Calculated properties

- Pb2Zr2N3F3 [Pmmm, no. 47]: SevenNet-l3i5 (machine-learned potential) heat of formation -1.47 eV atom⁻¹
- SnI2, sheet, on the lattice of PbI2: GGA-PBE E_vac − E_CBM 3.92 eV
- rhombohedral BiFeO3 [R3c, no. 161], at a pressure of 5 GPa: LDA+U calculated direct gap E_g,dir 2.160 eV
- NaBaCeAsO6 [F-43m, no. 216]: PBE0 calculated bandgap 4.40 eV
- Cs2FeCdGe6N6 [Fm-3m]: GGA-PBE (remark: doubtful) avg. NN distance r_NN 2.095 Å, mean first-shell distance at the Ge site 1.657 Å
- HfTaNbZrO8 [Cmm2, no. 35], +2% [100] uniaxial strain: PET-OMat-S (machine-learned potential) strain energy 5.205 meV/atom, uniaxial tensile stress (negative in compression) 6.404 GPa
- PdNi3 [Cmmm, no. 65]: GGA-PBEsol maximum first-shell Pd–neighbour separation r_max 2.572 Å
- La2MgIn9 [P-3m1, no. 164], biaxially strained by -1.5% in the (0001) plane: GGA-PBE average volume per atom 26.4 Å³/atom